Simulation summary

* UCo6Ge6 (space group No. 191): HSE06 calculated bandgap 0.0 eV
* InGaAlTe4 (space group No. 81), P-4-ordered, unlike-pair fraction 67%: HSEsol density of electronic states g(E) within roughly 0.4 eV on either side of the Fermi level 0.271 states/eV per atom
* MnCo3Al2Ga2 (space group P4/mmm), P4/mmm order with 25% unlike pairs: PBEsol ΔEf -0.4 eV/atom
* TiAlRu (space group No. 51): r²SCAN+D3(BJ)-ATM ΔEf -0.5 eV/atom
* C3H5AuFN (space group No. 11): r²SCAN+D3(BJ) (remark: doubtful) conduction-band effective mass 1.68 m0
* iridium disulfide (space group No. 136): TM density of electronic states g(E) within roughly 0.2 eV on either side of the Fermi level 0.886 states/eV per atom
* RbCuWO4 (space group No. 82), +3% (001) biaxial strain: CHGNet 0.3.0 (machine-learned potential) volume 21 Å3/atom
* Ti8GaN4 (space group No. 87): PBEsol+DMFT highest long-lived on-site d-electron moment in the paramagnetic (PM) phase 0.083 Bohr magnetons, largest equal-time local magnetic moment of any d shell 1.559 Bohr magnetons, quasiparticle mass enhancement 1.181
* ZrIrSi (space group No. 189): r²SCAN ΔEf -1.2 eV/atom
* HfZrMo4O16 (space group No. 5), +1% (001) biaxial strain: evGW0@r²SCAN calculated bandgap 4.8 eV
* Ga2AlNSb2 (space group No. 156): HSEsol calculated bandgap 0.0 eV
* V3WCN2 (space group No. 44), -2.4% (010) biaxial strain: r²SCAN maximum first-shell bond length around nitrogen 2.091 Å, strain along the (010) plane normal 0.907 %
* K4Na2PBi (space group No. 187): PET-MAD-S 1.6 (machine-learned potential) (remark: without LO-TO splitting) highest optical phonon frequency at Γ 176 cm^-1
* Sr4Bi2Se (space group No. 139): PBEsol (remark: without LO-TO splitting) highest optical phonon frequency at Γ 262 cm^-1
* TiMoTaSe6 (space group No. 156): r²SCAN+rVV10 volume 21 Å3/atom
* CaIrO3-type magnesium metagermanate, +1% (001) biaxial strain: HSE06+BSE n(589 nm) with excitonic effects 2.010; vs lab value: unstrained MgGeO3 (phase not stated): refractive index = 1.759 (at 589 nm, greatest principal value)